gaseous EtNH2, name: ethylamine
functional: binary-encounter-Bethe (BEB) theory on Hartree-Fock orbitals with an ωB97M-V threshold
remark: not checked against measurements
incident electron energy at maximum ionization cross section: 78 eV

gaseous SnCl4, name: tin tetrachloride
functional: binary-encounter-Bethe (BEB) theory on Hartree-Fock orbitals with an ωB97M-V threshold
remark: not checked against measurements
incident electron energy at maximum ionization cross section: 70 eV

gaseous C2F5, name: pentafluoroethyl radical
functional: binary-encounter-Bethe (BEB) theory on Hartree-Fock orbitals with an ωB97M-V threshold
remark: not checked against measurements
incident electron energy at maximum ionization cross section: 126 eV

gaseous PGMEA, name: 1-methoxy-2-propyl acetate
functional: binary-encounter-Bethe (BEB) theory on Hartree-Fock orbitals with an ωB97M-V threshold
remark: not checked against measurements
incident electron energy at maximum ionization cross section: 86 eV

gaseous butyrolactone, name: γ-butyrolactone
functional: binary-encounter-Bethe (BEB) theory on Hartree-Fock orbitals with an ωB97M-V threshold
remark: not checked against measurements
incident electron energy at maximum ionization cross section: 89 eV

gaseous NO3, name: the neutral radical of the nitrato ligand
functional: binary-encounter-Bethe (BEB) theory on Hartree-Fock orbitals with an ωB97M-V threshold
remark: not checked against measurements; its ionization threshold is unsure
incident electron energy at maximum ionization cross section: 112 eV

gaseous CH3F, name: fluoromethane
functional: binary-encounter-Bethe (BEB) theory on Hartree-Fock orbitals with an ωB97M-V threshold
remark: not checked against measurements
incident electron energy at maximum ionization cross section: 96 eV

gaseous CH2FO, name: fluoromethoxy radical
functional: binary-encounter-Bethe (BEB) theory on Hartree-Fock orbitals with an ωB97M-V threshold
remark: not checked against measurements
incident electron energy at maximum ionization cross section: 106 eV

gaseous 4-NCC6H4NH2, name: 4-aminobenzonitrile
functional: binary-encounter-Bethe (BEB) theory on Hartree-Fock orbitals with an ωB97M-V threshold
remark: not checked against measurements
incident electron energy at maximum ionization cross section: 79 eV